Simulation summary

A N<sub>O</sub> center in TiSnO<sub>4</sub> (Cm) (at (0.79, 0, 0.45), Wyckoff 2a) was studied in r²SCAN with HSE06 band edges, where its zero-phonon energy for electron capture at a centre of charge 0 equals 1.90 eV, its lattice relaxation energy for electron capture by the 0 charge state equals 1.21 eV, its average phonon energy for electron capture in charge state 0 equals 56 meV, its HR factor S, lower limit (e⁻ capture, charge state 0) equals 21.7, its classical barrier for electron capture by multiphonon emission at a center of charge 0 equals 0.10 eV and its luminescence band maximum for radiative capture of an electron by the defect with charge 0 equals 0.69 eV.
A random alloy of Ba0.892Ca0.108O (Fm-3m) was studied in DFT (r2SCAN), where its alloy formation energy relative to the end members equals 35.0 meV atom⁻¹, its alloy interaction parameter equals 0.728 eV per shared site, its density ρ equals 5.78 g/cm³ and its relative volume of mixing ΔV<sub>mix</sub>/V<sub>Vegard</sub> equals 0.6 %.